DFT results

At the r²SCAN level, Sc₃InAlN₅ (No. 160) (at p = 2 GPa) shows a CBM effective mass of 0.49 m_0.